DFT results

With DFT (PBEsol), we obtain for VSn2 in Fddd an enthalpy of formation of -0.11 eV per atom.
With r2SCAN meta-GGA, we obtain for rhombohedral Bi1 Li3 O3 in R-3 an enthalpy of formation of -1.66 eV per atom.
With r2SCAN meta-GGA, we obtain for Ba7V4O17 in R-3m an enthalpy of formation of -3.03 eV per atom.
With r2SCAN meta-GGA, we obtain for orthorhombic C2 Lu1 Re2 in Cmcm an enthalpy of formation of -0.11 eV per atom.
With r2SCAN+rVV10, we obtain for triclinic As1 F8 Tl1 in P1 an enthalpy of formation of -2.15 eV per atom.
With r2SCAN+rVV10, we obtain for orthorhombic Be1 Bi1 Hf1 in Cmcm an enthalpy of formation of -0.29 eV per atom.
With r2SCAN+rVV10, we obtain for B2 TiPt in Pm-3m an enthalpy of formation of -0.82 eV per atom.
With HSE06+D3, we obtain for rhombohedral F12 O3 Sb2 Sn2 in R-3c an enthalpy of formation of -2.11 eV per atom.
Calculations on orthorhombic Mg2 Nd1 Ni1 in Cmcm with r2SCAN meta-GGA yield an enthalpy of formation of -0.17 eV per atom.
With r2SCAN meta-GGA, we obtain for rhombohedral Eu1 Hf1 N2 in R-3m an enthalpy of formation of -1.76 eV per atom.
Calculations on antiperovskite Ca3SnO in Pm-3m with r2SCAN meta-GGA yield an enthalpy of formation of -1.81 eV per atom.
Calculations on rhombohedral C4 Mg2 N2 Zr5 in R-3m with r2SCAN meta-GGA yield an enthalpy of formation of -1.08 eV per atom.
With r2SCAN meta-GGA, we obtain for orthorhombic Cu4 La3 Sn4 in Immm an enthalpy of formation of -0.58 eV per atom.
With r2SCAN+rVV10, we obtain for orthorhombic potassium trichloride in Pnnm an enthalpy of formation of -1.26 eV per atom.
Calculations on tetragonal Cu1 Ga1 Si1 Te4 in I-4 with r2SCAN+rVV10 yield an enthalpy of formation of -0.21 eV per atom.
With r2SCAN meta-GGA, we obtain for orthorhombic Np1 Pt1 in Cmcm an enthalpy of formation of -1.07 eV per atom.